Compound & System & Functional & Remark & Shortest bond from adsorbate Rh to surface Al [Å] & Shortest bond from adsorbate Cl to surface Al [Å] & Rh-Cl bond length within the adsorbate [Å] & Longest Rh-P bond length within the adsorbate [Å] & Longest F-P bond length within the adsorbate [Å] \\
\hline
RhCl(PF3)2 adsorbed on Rh(111) precovered with 11.4 Al per nm² & 1.57 nm² cell & rev-vdW-DF2 & the surface itself rearranges; the layer rearranges into a lower form than its reference; an adsorbed state may be short-lived; it may split as it lands; the search may have missed a lower arrangement of the layer & 2.49 & 2.21 & 2.76 & 2.22 & 1.59 \\